First-principles data

compound	symmetry	system	method	remark	defect formation energy [eV]
orthorhombic Co3 Cu2 Ru1	Amm2, No. 38	neutral vacant Co site (Va_Co) (next to 4 Co, 4 Cu and 4 Ru), 36-atom supercell, referenced to the pure elements	PBEsol	-	1.77
monoclinic ordered In0.5Ga0.5N	Cc, No. 9	neutral vacant N site (Va_N) (site 2 of 4), 32-atom supercell, referenced to the pure elements	WC	doubtful: it includes the strain energy of another functional's geometry	3.11
hexagonal Al2 N3 Sc1	P-6m2, No. 187	neutral vacant Al site (Va_Al) (site 3 of 3), 48-atom supercell, referenced to the pure elements	r²SCAN+D3(BJ)	doubtful: it includes the strain energy of another functional's geometry	7.91
rhombohedral ordered AlP0.5As0.5	R3m, No. 160	neutral vacant As site (Va_As) (site 4 of 4), 48-atom supercell, referenced to the pure elements	r2SCAN	-	4.51